Computed values

According to DFT (LDA), an Al atom occupying a Zn lattice site in SrZn2P2 [P-3m1, no. 164] (1 in 12) (remark: doubtful: it includes the strain energy of another functional's geometry) has an energy of substitution of 0.1 eV. At the DFT (LDA) level, a (001)-oriented surface of scheelite-type BaWO4 [I4_1/a, no. 88] (6.3 Å film) shows an ionization potential (IP) of 7.1 eV. According to DFT-r2SCAN, O substituting for N (next to 1 Hf and 5 Ti) in HfTi2VN4 [P4mm] (1 in 16) has a cell parameter a of 3.047 angstrom, a c lattice constant of 8.601 angstrom, an average distance from the dopant site to its 6 nearest neighbors of 2.272 angstrom and a relative change in mean atomic volume of 0.350 %. According to PBEsol+SOC, Mg substituting for Li in LiSr2CuO4 [P4/mmm] (1 in 4) (remark: doubtful) has a net magnetic moment of the simulation cell (spin only) of 0.241 μB, a largest atomic spin magnetic moment of 0.063 μB and a maximum absolute local orbital moment of 0.013 μB. At the DFT-HSE06 level, Ti substituting for Mn in MnNiF6 [R-3] (1 in 4) (remark: doubtful: it includes the strain energy of another functional's geometry) shows an energy of substitution of -6.0 eV. According to DFT-r2SCAN, In2Al4N3P3 [P1, no. 1] has a cell parameter a of 3.522 angstrom, a lattice parameter b of 6.074 angstrom and a c lattice constant of 9.453 angstrom. According to DFT-HSE06, Cl substituting for S (next to 3 Cd) in PbCd3S4 [Cm] (1 in 16) has a theoretical largest E_g near the Fermi energy of 1.864 eV and a theoretical HOMO-LUMO gap of 0.000 eV. At the DFT-r2SCAN level, a (11-20)-oriented surface of CsAgTeCl6 [P312, no. 149] (6.9 Å film) shows an electron affinity of 4.3 eV. According to DFT (LDA), a (100)-oriented surface of Na4InBr5 [I4/m, no. 87] (4.8 Å film) has an electron affinity of 2.8 eV. At the HSE12s level, the (010) surface of In4GaTe5 [Immm] (9.2 Å film) shows a WF of 4.6 eV. According to rMS-RPBEl, Zr3NbCu2 [P4/mmm] has a N(E) within ~0.2 eV of E_F of 1.211 states/eV per atom. According to revTPSS, a neutral B interstitial in Be17Ta2 [R-3m] (38-atom cell, Be-rich) (remark: doubtful: it includes the strain energy of another functional's geometry) has a formation energy of 1.7 eV. According to EAM (force field), NiPd3Au3Al [C2/c, no. 15] (remark: doubtful: it relaxed to a cell whose proportions differ from the given one's by over 8%) has a B_0 of 157 GPa. At the DFT-PBEsol level, a (11-20)-oriented surface of CdZn3Se2Te2 [P3m1, no. 156] (4.2 Å film) shows an electron affinity of 3.2 eV. At the DFT-r2SCAN level, a (10-11)-oriented surface of mu-phase Ta7Fe6 (12.5 Å film) shows a net magnetic moment μ of 1.0 μB/atom. According to mBJ, MgCN2 [I-42d] has an electron effective mass of 0.79 m_0. At the DFT-PBEsol level, Zr4NbN5 [R-3m] shows a N(E) within ~0.4 eV of E_F of 0.335 states/eV per atom. According to DFT-HSE06, a (001)-oriented surface of RuAl12 [Im-3, no. 204] (3.7 Å film) (remark: doubtful) has a WF of 4.1 eV. At the BEEF-vdW level, UPd2S4 [C2/c] shows a theoretical HOMO-LUMO gap of 0.148 eV. According to DFT-r2SCAN, a neutral Co-on-Nb antisite (next to 12 Co, 3 Nb and 1 Ta) in TaNb3Co8 [P3m1, no. 156] (36-atom cell, from the pure elements) has a formation energy of 0.2 eV. At the DFT-PBEsol level, Re substituting for Mn (site 1 of 2) in MgMn5O8 [I-4m2] (1 in 10) (remark: not the ground state; doubtful: the moment doesn't fit the electron count, so bands are partly filled on this k-mesh) shows a net magnetic moment of the simulation cell (spin only) of 37.42 μB and a largest atomic spin magnetic moment of 4.326 μB. At the r2SCAN+rVV10 level, a (010)-oriented surface of orthorhombic Cr2B (5.5 Å film) shows a N(E) within ~0.2 eV of E_F of 0.822 states/eV per atom. At the DFT-r2SCAN level, a neutral vacancy on the Co sublattice in Hf2CoCu3Al2 [P3m1, no. 156] (32-atom cell) shows a N(E) within ~0.4 eV of E_F of 0.469 states/eV per atom. According to DFT-r2SCAN, a (001) surface slab of TaPt2 (about 10 Å thick) has a WF of 5.0 eV. According to DFT-r2SCAN, a neutral Sn-on-In antisite in In2SnBr2I2 [P-1, no. 2] (35-atom cell, from the pure elements) (remark: doubtful: it includes the strain energy of another functional's geometry) has a formation energy of 1.5 eV. According to N12, MgZnHg4Se6 [Cm, no. 8] has an atomic volume of 28 A^3/atom. At the DFT-HSE06 level, a (001) surface slab of TaPd2 (about 12 Å thick, with Pt for the outermost Pd) shows a WF of 5.7 eV. According to DFT-PBEsol, a neutral Ni-on-Mg antisite in MgScNiCu [F-43m, no. 216] (32-atom cell, from the pure elements) has a formation energy of 0.5 eV. At the PBEsol+DMFT level, a Ti atom occupying a Mn lattice site (next to 6 Mn and 8 V) in V2Mn3Al [P4/mmm, no. 123] (1 in 12) shows a largest long-lived d-shell local moment in the paramagnetic state of 0.560 μB and a max. d-shell μ_inst of 2.014 μB. According to DFT-HSE06, Bi substituting for Hg (site 2 of 3) in Hg3Zn2Se5 [Cm] (1 in 9) has a theoretical largest E_g near the Fermi energy of 1.012 eV and a theoretical HOMO-LUMO gap of 0.000 eV. According to DFT-r2SCAN, a (10-11)-oriented surface of Co2PtNi2 [R-3m, no. 166] (4.4 Å film) has a N(E) within ~0.2 eV of E_F of 1.011 states/eV per atom, a spin polarisation near the Fermi level of -68.47 % and a largest atomic spin magnetic moment of 2.134 μB. At the SCAN+rVV10 level, the (10-11) surface of V2WMo2 [R-3m] (10.8 Å film) shows a N(E) within ~0.2 eV of E_F of 0.806 states/eV per atom.